Simulation summary

Q: What does DD-PBE0 give for O_i in a-In-Ga-Zn-O (In:Ga:Zn = 3:1:1) (at a site where it rests at charge 0 as a peroxide ion, with O bonded to Zn at 2.01 Å, Zn at 2.01 Å, Zn at 2.09 Å, and O bonded to Zn at 1.95 Å, In at 2.42 Å, Zn at 2.46 Å) (remark: a learned potential made the glass; not checked against measurements, and a related check on crystals missed; a single hole may be bound too weakly; one site in one model)?
A: The effective electron correlation energy (U) is -0.93 eV.

Task: estimate the TASK result for W on Hf's site near the interface of amorphous HfO2 on amorphous InGa3Zn2O8 (0.6 Å into the amorphous HfO2 from interface 2, at a site bonded to 6 O) (remark: one site in one model; the same calculation in HSE06 missed its lab check).
Answer: U_eff (q = +1) 0.58 eV

Task: estimate the HISS result for amorphous indium zinc oxide (In:Zn = 1:1 in atomic ratio) with interstitial oxygen (at a site where it rests at charge 0 as a peroxide ion, with O bonded to Zn at 2.02 Å, In at 2.24 Å, and O bonded to In at 2.19 Å, In at 2.32 Å) (remark: a learned potential made the glass; not checked against measurements, and a related check on crystals missed; a single hole may be bound too weakly; one site in one model; includes a lasting rearrangement of the glass).
Answer: effective electron correlation energy (U) -1.38 eV

Task: estimate the HSE06 (relaxed in HSE06) result for O_i in a-In-Ga-Zn-O (In:Ga:Zn = 1:1:2) (at a site where it rests at charge 0 as a peroxide ion, with O bonded to Ga at 1.89 Å, Ga at 1.97 Å, and O bonded to Zn at 2.10 Å, In at 2.14 Å) (remark: a learned potential made the glass; not checked against measurements, and a related check on crystals missed; one site in one model; includes a lasting rearrangement of the glass).
Answer: effective electron correlation energy (U) -0.68 eV

Task: estimate the HISS result for N_O in a-InGaZnO₄ (at an O site originally bonded to Ga at 1.88 Å, Ga at 1.96 Å, Zn at 2.08 Å, In at 2.28 Å) (remark: a learned potential made the glass; not checked against measurements, and a related check on crystals missed; a single hole may be bound too weakly; one site in one model).
Answer: effective electron correlation energy (U) -0.77 eV

Q: What does HISS give for N on O's site in amorphous In-Ga-Zn oxide (In:Ga:Zn = 10:1:1) (at an O site originally bonded to Ga at 1.83 Å, Zn at 1.94 Å, In at 2.13 Å) (remark: a learned potential made the glass; not checked against measurements, and a related check on crystals missed; a single hole may be bound too weakly; one site in one model; may include the glass's own relaxation)?
A: The effective electron correlation energy (U) is 0.83 eV.

Task: estimate the DD-PBE0 result for O_i in a-In-Ga-Zn-O (In:Ga:Zn = 4:1:1) (at a site where it rests at charge 0 as a peroxide ion, with O bonded to In at 2.22 Å, In at 2.30 Å, In at 2.30 Å, and O bonded to In at 2.16 Å, In at 2.17 Å) (remark: a learned potential made the glass; not checked against measurements, and a related check on crystals missed; a single hole may be bound too weakly; one site in one model; includes a lasting rearrangement of the glass).
Answer: effective electron correlation energy (U) -0.97 eV

Q: What does HISS give for N on O's site in amorphous Ga-Zn oxide (Ga:Zn = 1:2) (at an O site originally bonded to Zn at 1.96 Å, Zn at 1.97 Å, Zn at 1.99 Å, Zn at 2.00 Å) (remark: a learned potential made the glass; not checked against measurements, and a related check on crystals missed; a single hole may be bound too weakly; one site in one model)?
A: The effective electron correlation energy (U) is 1.29 eV.

Q: What does TASK give for interstitial H near the interface of amorphous ZrO2 on amorphous Al2O3 (2.7 Å into the amorphous Al2O3 from interface 1, bonded to 1 O at charge +1, bonded to 1 Al at charge -1) (remark: one site in one model; the same calculation in HSE06 missed its lab check)?
A: The U_eff (q = 0) is -3.53 eV.

Task: estimate the TASK result for interstitial O near the interfaces of the Si(001)/SiO₂/HfO₂ stack (0.6 Å into the Si from interface 1, the upper (001) face of Si against SiO2, bonded to 2 Si at charge 0, bonded to 2 Si at charge -2) (remark: one site in one model; not converged with the cell's size; the same calculation in HSE06 missed its lab check).
Answer: U_eff (q = -1) -4.14 eV

Task: estimate the HSE result for the H interstitial at Si₃N₄/polar GaN interfaces (0.9 Å into the amorphous Si3N4 from interface 2, the N face, (000-1), of GaN against Si3N4, bonded to 1 N at charge +1, bonded to 1 Si at charge -1) (remark: one site in one model; this method missed its lab check).
Answer: U_eff (q = 0) -3.68 eV

Q: What does HSE give for the •Si≡C3 defect near the SiO₂/4H-SiC(11̄00) interface (0.4 Å into the 4H-SiC from interface 2) (remark: one site in one model; a nearby site is lower; a lower state of another sort isn't counted; this method failed its lab check)?
A: The U_eff (q = 0) is 0.46 eV.

Task: estimate the HSE06 (relaxed in HSE06) result for interstitial O in amorphous In-Ga-Zn oxide (In:Ga:Zn = 2:3:1) (at a site where it rests at charge 0 as a peroxide ion, with O bonded to Ga at 1.95 Å, In at 2.11 Å, and O bonded to Ga at 2.09 Å, In at 2.17 Å, In at 2.27 Å) (remark: a learned potential made the glass; not checked against measurements, and a related check on crystals missed; one site in one model; a lower form of another sort isn't counted).
Answer: effective electron correlation energy (U) -1.22 eV

Task: estimate the r²SCAN result for V_O near the a-Al₂O₃/a-SiO₂ interface (0.6 Å into the amorphous Al2O3 from interface 1, at a site bonded to 1 Al + 1 Si) (remark: one site in one model; a lower structure may be missing; the same calculation in HSE06 missed its lab check).
Answer: U_eff (q = +1) -1.04 eV

Task: estimate the DD-PBE0 result for a-InGaZnO (In:Ga:Zn = 2:1:3) with one O atom replaced by N (at an O site originally bonded to Zn at 1.98 Å, Zn at 2.08 Å, In at 2.17 Å, In at 2.22 Å) (remark: a learned potential made the glass; not checked against measurements, and a related check on crystals missed; a single hole may be bound too weakly; one site in one model).
Answer: effective electron correlation energy (U) 0.23 eV

Task: estimate the HISS result for a Ge dangling bond back-bonded to three O atoms near the GeO₂/Ge(001) interface (3.6 Å into the amorphous GeO2 from interface 2) (remark: one site in one model; not converged with the cell's size; the same calculation in HSE06 missed its lab check).
Answer: U_eff (q = 0) 0.77 eV

Task: estimate the HISS result for an O vacancy near the interface of amorphous Al2O3 on amorphous InGa3Zn2O8 (1.2 Å into the amorphous Al2O3 from interface 1, at a site bonded to 2 Al + 1 Ga) (remark: one site in one model; a nearby site is lower; a lower state of another sort isn't counted; includes a wider rearrangement of the stack; not converged with the cell's size; a lower structure may be missing; the same calculation in HSE06 missed its lab check).
Answer: U_eff (q = +1) -0.93 eV

Q: What does HSE give for interstitial H near the interface of Si3N4 on Si(001) (8.5 Å into the Si from interface 1, bonded to 2 Si at charge +1, bonded to 1 Si at charge -1) (remark: one site in one model; this method missed its lab check)?
A: The U_eff (q = 0) is -0.21 eV.

Q: What does HSE give for O_i in a-In-Ga-Zn-O (In:Ga:Zn = 5:1:6) (at a site where it rests at charge 0 as a peroxide ion, with O bonded to In at 2.24 Å, In at 2.31 Å, Zn at 2.42 Å, and O bonded to In at 2.20 Å, In at 2.31 Å, In at 2.35 Å) (remark: a learned potential made the glass; not checked against measurements, and a related check on crystals missed; a single hole may be bound too weakly; one site in one model)?
A: The effective electron correlation energy (U) is -1.23 eV.

Q: What does r²SCAN give for nitrogen substituting for oxygen in amorphous indium zinc oxide with In:Zn = 1:5 (at an O site originally bonded to Zn at 1.93 Å, Zn at 1.99 Å, Zn at 2.04 Å, Zn at 2.07 Å) (remark: a learned potential made the glass; not checked against measurements, and a related check on crystals missed; a single hole may be bound too weakly; one site in one model; in a larger cell the conduction band may take its electrons)?
A: The effective electron correlation energy (U) is 0.07 eV.

Q: What does HSE give for nitrogen substituting for oxygen in amorphous gallium zinc oxide with Ga:Zn = 1:5 (mean over 5 sites with 4 Zn around the replaced O) (remark: a learned potential made the glass; not checked against measurements, and a related check on crystals missed; a single hole may be bound too weakly)?
A: The effective electron correlation energy (U) is 0.25 eV.

Task: estimate the r²SCAN result for an O vacancy near the interface of amorphous HfO2 on amorphous InGaZn4O7 (4.0 Å into the amorphous InGaZn4O7 from interface 1, at a site bonded to 1 In + 3 Zn) (remark: one site in one model; a nearby site is lower; a lower state of another sort isn't counted; not converged with the cell's size; a lower structure may be missing; the same calculation in HSE06 missed its lab check).
Answer: U_eff (q = +1) -0.83 eV

Task: estimate the r²SCAN result for an interstitial H atom close to the interface between SiO₂ and Si(001) (model no. 3) (5.6 Å into the amorphous SiO2 from interface 1, bonded to 1 O at charge +1, bonded to 1 Si at charge -1) (remark: one site in one model; a lower state of another sort isn't counted; its depth differs with its charge; the same calculation in HSE06 missed its lab check).
Answer: U_eff (q = 0) -1.20 eV

Task: estimate the r²SCAN result for near-interface V_N in a SiO₂/Si₃N₄ stack (5.0 Å into the amorphous Si3N4 from interface 2, at a site bonded to 3 Si) (remark: one site in one model; the same calculation in HSE06 missed its lab check).
Answer: U_eff (q = 0) -0.93 eV